Computed values

[r²SCAN on r²SCAN+rVV10 geometries] 2H-WSe2:Re (P63/mmc, [Re] = 3.2×10²⁰ cm⁻³, 2% of W sites), bulk, neutral dopants in a periodic supercell, pristine r2SCAN+rVV10 lattice constants, C2v site symmetry, SOC neglected (remark: not checked against measurements; another form is close in energy, and other methods may prefer it): folding-corrected conduction band slope dE/dk relative to the undoped band's, at the energy one electron per dopant would fill up to = 0.90, conduction-band unfolding weight at the nominal Fermi energy for one electron per impurity = 68 %, Re contribution to the conduction band at the energy reached by filling it with one electron per dopant = 8.3 %, pre-doping CB weight on the replaced atom at EF for 1 e⁻ per dopant = 1.3 %
[rev-vdW-DF2//r²SCAN+rVV10] CoF2(110), reaction Co(hfac)* + F* → Co vacancy + CoF(hfac)(g) at a top Co atom (originally bonded to 5 F), 1.25 nm² cell (remark: not checked against measurements; its electronic state is in doubt): E_des(etch product) = 3.13 eV
[r²SCAN on HSE06 geometries] monoclinic zirconia, Ru_Zr center, charge +2, spin 1, about C1 symmetry, nucleus: Zr with 7 O at 2.04 to 2.27 Å, 3.45 Å from the atom with the most spin (remark: hardly checked against measurements for such a metal; the ground state is unsure; the isotropic part lacks core polarization; in a test radical the isotropic part was over 25% off the all-electron value): b(⁹¹Zr) (axial hf coupling, A∥ = a + 2b) = -1.14 MHz
[DFT-HSE06] m-hafnium oxide, Cu_i–Sc_Hf, lowest-energy structure taken separately for each charge (remark: not checked against measurements): relaxation volume of the defect with charge +2, electron chemical potential at the VBM = 6.1 Å^3, defect relaxation volume in charge state +2 at EF = E_CBM = 6.2 Å^3, dE_f/dε_∥ ((001) biaxial strain, tension positive, charge state +2, EF = E_VBM) = -110 meV/%, strain derivative of the defect formation energy under uniaxial tension along [100], charge state +2, Fermi level at the VBM = -50 meV/%